Simulation summary

the gas-phase dissociative ionization e⁻ + LaCl2(SH) → LaCl(SH) + Cl⁺ + 2 e⁻ by PBE0-D3(BJ)//ωB97X-D3(BJ) (remark: not checked against measurements) => thermodynamic energy threshold E_thr at 0 K 18.24 eV
reaction WCl3Br(g) + e⁻ → WCl2Br⁻(g) + Cl(g) by ωB97M-V//ωB97X-D3(BJ) (remark: not checked against measurements) => thermodynamic energy threshold E_thr at 0 K 1.87 eV